Computed values

K3NbSe4 [I-43m, cubic]
functional: r²SCAN
orientationally averaged effective hole mass (harmonic average): 1.036 m_0
elastic stiffness coefficient c11: 38.90 GPa
elastic stiffness coefficient c12: 5.29 GPa
elastic stiffness coefficient c44: -4.05 GPa